| compound | space group | functional | result |
|---|---|---|---|
| CoGaGe₂ | Cmcm | r2SCAN | distance between the nearest cobalt and gallium atoms 2.43 Å; distance between the nearest cobalt and germanium atoms 2.48 Å |
| ordered Na₁.₅Li₀.₅SnO₃ | C2/m | r2SCAN | distance between the nearest lithium and oxygen atoms 2.05 Å; distance between the nearest tin and oxygen atoms 2.07 Å; distance between the nearest sodium and oxygen atoms 2.32 Å |
| Y3Ga3V2O12 | C2/c | r²SCAN+U | distance between the nearest gallium and oxygen atoms 1.84 Å; distance between the nearest vanadium and oxygen atoms 2.01 Å; distance between the nearest yttrium and oxygen atoms 2.33 Å |
| Sr₂ZnBiN | P4/mmm | r2SCAN | distance between the nearest zinc and nitrogen atoms 2.00 Å; distance between the nearest strontium and nitrogen atoms 2.75 Å; distance between the nearest strontium and bismuth atoms 3.40 Å |
| Pb₂AsAt | R3̄m | r²SCAN+rVV10 | distance between the nearest lead and arsenic atoms 2.98 Å; distance between the nearest lead and astatine atoms 3.51 Å |
| PuTiF7 | P21 | r²SCAN+U | distance between the nearest titanium and fluorine atoms 1.85 Å; distance between the nearest plutonium and fluorine atoms 2.28 Å |
| ordered K₁.₅Li₀.₅ThO₃ | C2/m | r2SCAN | distance between the nearest thorium and oxygen atoms 2.33 Å; distance between the nearest lithium and oxygen atoms 2.49 Å; distance between the nearest potassium and oxygen atoms 2.72 Å |
| Ti₆FeGa₂ | P6̄2m | r2SCAN | distance between the nearest titanium and iron atoms 2.40 Å; distance between the nearest titanium and gallium atoms 2.73 Å |
| CaIrGe₂ | Cmcm | r2SCAN | distance between the nearest iridium and germanium atoms 2.55 Å; distance between the nearest calcium and iridium atoms 2.96 Å |
| Cs₃TiTe₃ | C2/m | r²SCAN+rVV10 | distance between the nearest titanium and tellurium atoms 2.65 Å; distance between the nearest cesium and tellurium atoms 3.69 Å |
| NiCuAs | P4/nmm | r2SCAN | distance between the nearest copper and arsenic atoms 2.41 Å; distance between the nearest nickel and arsenic atoms 2.41 Å |
| MnPd₂Te₃ | C2/m | r2SCAN | distance between the nearest palladium and tellurium atoms 2.61 Å; distance between the nearest manganese and tellurium atoms 2.76 Å |
| Ni₆Ir₂Si | C2/m | r2SCAN | distance between the nearest iridium and silicon atoms 2.45 Å; first-neighbor distance r(Ni–Ni) 2.45 Å |
| NaCaNpBr₆ | P3̄1c | r²SCAN+rVV10 | distance between the nearest calcium and bromine atoms 2.88 Å; distance between the nearest neptunium and bromine atoms 2.90 Å; distance between the nearest sodium and bromine atoms 2.98 Å |
| La2Ru2Cu | C2/c | r2SCAN | first-neighbor distance r(Ru–Ru) 2.57 Å; distance between the nearest ruthenium and copper atoms 2.66 Å; distance between the nearest lanthanum and ruthenium atoms 2.70 Å |
| TaFeIrZn | F4̄3m | r2SCAN | distance between the nearest iron and zinc atoms 2.65 Å; distance between the nearest tantalum and iron atoms 2.65 Å; distance between the nearest tantalum and iridium atoms 2.65 Å |
| Ti₆MnAl₂ | P6̄2m | r2SCAN | distance between the nearest titanium and manganese atoms 2.49 Å; distance between the nearest titanium and aluminum atoms 2.80 Å |
| BaGeMoO₆ | P312 | r2SCAN | distance between the nearest germanium and oxygen atoms 1.90 Å; distance between the nearest molybdenum and oxygen atoms 1.92 Å; distance between the nearest barium and oxygen atoms 2.71 Å |
| Y₈GaTe₄Se₃ | R3̄m | r²SCAN+rVV10 | distance between the nearest yttrium and gallium atoms 2.82 Å; distance between the nearest yttrium and selenium atoms 2.86 Å; distance between the nearest yttrium and tellurium atoms 3.10 Å |
| LaB₂C₂ | I4/mcm | r2SCAN | distance between the nearest boron and carbon atoms 1.53 Å; distance between the nearest lanthanum and carbon atoms 2.85 Å |
| BaIrAl | Pnma | r2SCAN | distance between the nearest iridium and aluminum atoms 2.45 Å; distance between the nearest barium and iridium atoms 3.30 Å |
| Mg₃Fe₂Si₃O₁₂ | Ia3̄d | r²SCAN+U | distance between the nearest silicon and oxygen atoms 1.64 Å; distance between the nearest iron and oxygen atoms 1.99 Å; distance between the nearest magnesium and oxygen atoms 2.24 Å |
| Ti₄ZnGe₇ | I4̄m2 | r2SCAN | first-neighbor distance r(Ge–Ge) 2.59 Å; distance between the nearest zinc and germanium atoms 2.59 Å; distance between the nearest titanium and germanium atoms 2.61 Å |
| Sc6Sn2Ge | P-62m | r2SCAN | distance between the nearest scandium and germanium atoms 2.76 Å; distance between the nearest scandium and tin atoms 2.95 Å |
| Tl₃Sn₂TaSe₆ | C2/m | r²SCAN+rVV10 | distance between the nearest tantalum and selenium atoms 2.60 Å; distance between the nearest tin and selenium atoms 2.91 Å; distance between the nearest thallium and selenium atoms 3.17 Å |
| Ca₂WO₅ | P2₁/c | r2SCAN | distance between the nearest tungsten and oxygen atoms 1.87 Å; distance between the nearest calcium and oxygen atoms 2.30 Å |
| Rb₈Ru₃O₈ | C2/m | r²SCAN+rVV10 | distance between the nearest ruthenium and oxygen atoms 1.77 Å; distance between the nearest rubidium and oxygen atoms 2.83 Å |
| BaAg₄ | Fmmm | r2SCAN | first-neighbor distance r(Ag–Ag) 2.71 Å; distance between the nearest barium and silver atoms 3.60 Å |
| La₃BeInS₇ | P6₃ | r2SCAN | distance between the nearest beryllium and sulfur atoms 2.14 Å; distance between the nearest indium and sulfur atoms 2.59 Å; distance between the nearest lanthanum and sulfur atoms 2.79 Å |
| ordered Sr₀.₂₅Ca₀.₇₅ | Imm2 | r2SCAN | first-neighbor distance r(Ca–Ca) 3.99 Å; distance between the nearest strontium and calcium atoms 4.02 Å |
| AlTi₂V₂N₃ | P6₃/mmc | r2SCAN | distance between the nearest vanadium and nitrogen atoms 2.01 Å; distance between the nearest titanium and nitrogen atoms 2.08 Å; distance between the nearest aluminum and vanadium atoms 2.77 Å |
| Rb₂LiSbF₆ | Fm3̄m | r2SCAN | distance between the nearest lithium and fluorine atoms 2.09 Å; distance between the nearest antimony and fluorine atoms 2.20 Å; distance between the nearest rubidium and fluorine atoms 3.03 Å |